Simulation summary

1. Ba-doped polar orthorhombic HfO<sub>2</sub> (Pca2₁) with Ba on 3.12% of cation sites and charge-compensating vacancies on 1.56% of O sites, single-domain (111) epitaxial film at +1% in-plane biaxial strain, single Hf<sub>31</sub>BaO<sub>63</sub> SQS, 1 ∥ long axis, 3 ∥ polarization defined relative to the fluorite phase: r2SCAN+rVV10 (remark: not checked against measurements) piezoelectric charge constant d<sub>33</sub>,f of a clamped film, perpendicular to the film plane -1.93 pm/V
2. H/Si(001)-(2×1), H-covered everywhere but the reaction site, reaction Cl* + H* → HCl(g) (recombinative desorption) at the two atoms of one dimer (Ge-Cl and Ge-H), surface cell area 2.36 nm²: HSE06-D3(BJ)//r2SCAN+rVV10 (remark: r2SCAN+rVV10 missed its lab check on barriers; no saddle was found) activation barrier 2.19 eV
3. the reaction cyclo[CH(SiI3)CHCHCHCH]* → cyclo[CH(SiI2)CHCHCHCH]* + I* on Si-terminated C54-TiSi2(111): harmonic transition-state theory on optB88-vdW//rev-vdW-DF2 (remark: the same calculation in rev-vdW-DF2 missed its lab check on barriers; the barrier may be too low, as DFT didn't follow the whole path) base-10 logarithm of the forward reaction rate constant in s⁻¹ at 200 °C 7.0, base-10 logarithm of the forward reaction rate constant in s⁻¹ at 300 °C 8.3, base-10 logarithm of the forward reaction rate constant in s⁻¹ at 400 °C 9.2, log10 of the reverse rate constant in s⁻¹ at 300 °C, per site at unit coverages -1.4, log10 of the probability of reaction per surface impingement from the gas at 300 °C -2.0
4. cubic InP in F-43m, H interstitial next to a H interstitial, charge 0, atom: In with 4 P at 2.54 to 2.59 Å, 2.4 Å from the defect: r2SCAN ΔSCF (remark: such values missed their lab check, which had only other elements; one k-point can split like atoms by about 0.3 eV) In 3d XPS chemical shift relative to the defect-free host 0.02 eV, initial-state term of ΔE<sub>B</sub>(In 3d) (defective minus perfect crystal) 0.02 eV, core-hole screening component of the indium 3d XPS chemical shift vs. the defect-free crystal 0.00 eV
5. the aqueous cleavage of the Si-Cl bond of Si(SiH3)3-Cl (a cluster model of silicon after a halogen's etch) by F⁻, 3 further explicit waters, etchant at 1 mol/L, associative path: ωB97M-V/C-PCM//B3LYP-D4 (remark: this method missed its lab check; rough, as its top isn't a saddle) maximum Gibbs energy rise from the reactants or any minimum to a later transition state at 25 °C 34.8 kJ mol⁻¹, log10 of the reaction rate per bond in 1/s from the Eyring equation at 25 °C with 1 M etchant 6.7
6. S at the coincidence interface of Cu(111) with N-terminated TiN(111), substituting on the most compressed Cu site, one solute atom per 0.66 nm², matched at 4:3 surface cells, rotated by 30°, TiN strained by -2.4% and -2.4%: r²SCAN (remark: not checked against measurements; an idealized interface, with no sites tried inside the TiN) impurity segregation energy with respect to the substitutional position in bulk Cu (negative = attractive) -0.07 eV
7. Si<sub>2</sub>W in I4/mmm, randomly distributed O interstitials, N<sub>defects</sub>/N<sub>sites</sub> = 12.2/100: GGA-PBEsol ρ<sub>calc</sub> 9.32 g cm⁻³, volume dilatation referred to a perfect lattice of as many sites (uncertain by no less than 0.5 percentage points) 9.3 %
8. α-cristobalite SiO<sub>2</sub>(101) surface with 4.9 single silanol groups per nm², surface O atom (bonded to H and Si, and to Mg of the adsorbate; level with the adsorbate-free surface's top heavy atom) beside the adsorbed product of the step O-Mg(C5H5)* + H2O → O-Mg(OH)* + CpH (earlier: MgCp2 binds at O-H and loses Cp as CpH), coverage 0.61 × 10¹⁴ cm⁻²: r2SCAN on r2SCAN+rVV10 geometries (remark: the product may have lower forms) O Bader charge (ground state) -1.52 e, Bader charge on O in the core-hole state, including the charge of the hole -1.02 e
9. diamond-cubic Ge in Fd-3m, Co on Ge's site, in the growth that favours it most, with chemical potentials relative to the elements of -0.25 eV for Co and 0 eV for Ge: r2SCAN with HSE06 band edges (remark: an unsure finite-size correction; the defect may not keep this charge in a larger cell; not checked against measurements) E<sub>f</sub>(q = -3, E<sub>F</sub> = E<sub>VBM</sub>) 4.16 eV
10. O diffusion into the Ir(111) surface, most weakly bound O adatom at a coverage of 10.3 atoms/nm² (6 per cell), the rest remaining adsorbed, from its most stable surface site to its most stable subsurface site within 2.15 Å of the surface: rev-vdW-DF2 (remark: not checked against measurements; the saddle leads to a state with a displaced host atom) overall energy barrier without zero-point correction 2.42 eV, ZPE-corrected barrier minus uncorrected barrier -0.01 eV, kinetic prefactor (300 °C) 6e+12 s⁻¹
11. Mo (110), bare, reaction HfCp(NMe2)3 → Hf(C5H5)(NMe2)2* + NMe2* (HfCp(NMe2)3 = (cyclopentadienyl)tris(dimethylamido)hafnium), in-plane cell area 1.12 nm², pressure of the gas 10 Pa: transition-state theory on r2SCAN+rVV10 (remark: this method missed its lab check on sticking probabilities; crowded by its periodic images; with estimated vibrations) lg(r<sub>net</sub> / s⁻¹) per site, competing pathways excluded, T = 150 °C 4.1, lg(r<sub>net</sub> / s⁻¹) per site, competing pathways excluded, T = 250 °C 4.1, lg(r<sub>net</sub> / s⁻¹) per site, competing pathways excluded, T = 350 °C 3.9, lg(r<sub>net</sub> / s⁻¹) per site, competing pathways excluded, T = 450 °C 3.6
12. Pca21 Y:ZrO<sub>2</sub> (6.25% Y on the cation sublattice, 1.56% compensating V_O on the O sublattice, dopants filling adjacent (001) cation planes in sequence), tetragonal-phase-mediated homogeneous ferroelectric switching, Zr<sub>30</sub>Y<sub>2</sub>O<sub>63</sub> supercell, zero external stress: LDA (remark: not checked against measurements) transition-state energy for polarization switching, relative to the initial polar state 18.3 meV per formula unit, ΔE between final and initial polarization states, E<sub>final</sub> − E<sub>initial</sub>, with dopants kept on their original sites 8.3 meV per formula unit